Computed values

## SnZnO2 (P4mm), under an applied pressure of 6 GPa
r2SCAN+rVV10 results
electron band mass: 0.39 mₑ

## Hf2SnGeO8 (Cmmm), +1% biaxial strain in the (001) plane
GGA-PBEsol results
static εr: 19.5

## ordered MoS0.5Se1.5, ultrathin sheet
HSE06@PBE results
theoretical Eg (direct): 2.106 eV

## MgZnHf2O6 (R3)
PW91 results
electron band mass: 0.43 mₑ

## ordered Si0.5Ge0.5 (Pmma)
PW91 results
lowest zone-center optical phonon frequency (negative if imaginary): 99.17 cm-1

## CaCdSnH2 (P3m1)
GGA-PBEsol results
remark: without LO-TO splitting
highest Γ-point phonon frequency: 1279 cm-1

## Hg2Zn5S6Te (R3m), -2% biaxial strain in the (0001) plane
Stillinger-Weber (force field) results
mean atomic volume: 22.2 Å³ per atom

## TiCrN2 (P2/m), shear strain of +4.5% between the [001] and [010] directions
GGA-PBEsol results
average distance from each atom to its closest neighbor: 2.008 angstrom
distance from titanium to the closest atom in its first coordination shell: 2.015 angstrom
maximum distance from Ti to its first-shell neighbors: 2.147 angstrom